When neutral V$_{\mathrm{Cs}}$ in orthorhombic Cs$_{2}$AuAs in Cmcm (32-atom supercell, referenced to the pure elements) is calculated with r2SCAN+D3(BJ)-ATM (remark: doubtful: it includes the strain energy of another functional's geometry), the formation energy is 1.35 eV.
We ran r2SCAN on S$_{\mathrm{O}}$ in rhombohedral HfZr$_{3}$O in R$\bar{3}$m (substituted fraction x = 1/7) and found that its lattice constant a is 6.478 Å, its lattice constant c is 7.933 Å, its mean distance from the doped site to its 6 nearest neighbours is 2.460 Å and its change in volume per atom is 2.987 %.
When TiSnTaSe6 in P3m1 is calculated with optB88-vdW, the density of states within about 0.4 eV of the Fermi level is 0.363 states/eV per atom.
We ran PET-OMat-S (machine-learned potential) on the (10-11) surface of Ta3In2Se6 in R32 (10.1 Å film) and found that its surface energy is 0.67 J/m².